Computed values

zirconium vanadium telluride (ZrVTe$_4$), neutral Te vacancy (next to 1 V and 2 Zr) in a sheet, cell size N$_{atoms}$ = 36 by DFT-PBEsol (remark: doubtful) -> net spin moment of the cell 8.171 μB
Nb-Pd compound NbPd$_2$ in Immm, No. 71, (010)-oriented surface, 5.9 Å slab by BLYP (remark: doubtful: it includes the strain energy of another functional's geometry) -> surface energy 1.8 J/m²
1T-platinum ditelluride, Pt-site In, 1 out of 9 by HSE12 -> density of states within about 0.4 eV of the Fermi level 0.162 states/eV per atom
sodium monophosphide, (001)-oriented film, about 10 Å thick, with lithium in place of the outermost sodium by DFT (LDA) -> ionization potential 3.8 eV